First-principles data

crystal & case & functional & remark & result \\
\hline
initially bare AlN(10-10), after adsorbing 2.2 Cl per nm² & 0.93 nm² cell & r2SCAN+rVV10 & from a provisional projection & mean Cl-Al ICOHP (added Cl bonded to 1 Al and 1 N) -2.31 eV; mean Cl-Al bond order ICOBI (added Cl bonded to 1 Al and 1 N) 0.29; mean Cl-N ICOHP (added Cl bonded to 1 Al and 1 N) -6.55 eV; mean Cl-N bond order ICOBI (added Cl bonded to 1 Al and 1 N) 0.95 \\
initially bare Al(111), after adsorbing 4.8 Cl per nm² & 0.83 nm² cell & r2SCAN+rVV10 & a rebuilt layer, which a real surface needn't reach; from a provisional projection & ⟨ICOHP⟩ of Cl–Al bonds for an added Cl atom bound to 1 Al with at least one of them over 0.6 Å higher than itself -5.89 eV; average order of the Cl–Al bonds as given by ICOBI for introduced chlorine (coordinated by 1 Al, at least one exceeding its height by more than 0.6 Å) 0.70 \\
initially pristine α-Al$_{2}$O$_{3}$(0001) with HCl adsorbed at 0.7 nm⁻² & 1.37 nm² supercell & r2SCAN+rVV10 & from a provisional projection & mean ICOHP per Cl–Al bond, added Cl with 1 Al neighbours -7.50 eV; ICOBI_avg (Cl–Al) for added Cl with 1 Cl–Al bonds 0.87 \\